Calculated properties

Formula  Symmetry  System  Theory  Remark  Result
orthorhombic MoP$_2$  Cmc2$_1$, No. 36  -  r2SCAN+rVV10  -  density of states within about 0.2 eV of the Fermi level 0.157 states/eV per atom
YCu2Sn2  P4/nmm  +1% biaxial strain in the (001) plane  r2SCAN  doubtful  density of states within about 0.2 eV of the Fermi level 0.294 states/eV per atom
tetragonal Mn$_2$AgSnSe$_4$  I$\bar{4}$2m, No. 121  -  revTPSS  -  density of states within about 0.2 eV of the Fermi level 0.559 states/eV per atom; largest spin moment on one atom 4.123 μB
cubic Mo$_2$CoGe  F$\bar{4}$3m, No. 216  lattice parameters set to Fe$_2$CoGe values  TASK  -  density of states within about 0.2 eV of the Fermi level 0.548 states/eV per atom; mean Fermi velocity 3.485 10⁵ m/s; spin polarisation near the Fermi level 69.60 %; largest spin moment on one atom 0.728 μB